S4Se2TeZn7 (space group #8) | SevenNet-l3i5 (machine-learned potential) | ΔHf -0.71 eV atom⁻¹
InGaB2As3Sb (space group Cm) | optB88-vdW (remark: doubtful: it includes the strain energy of another functional's geometry) | ΔHf 0.14 eV atom⁻¹